First-principles data

* Ni3Hg2S2 in R-3m: DFT (r2SCAN) ΔHf -0.29 eV/atom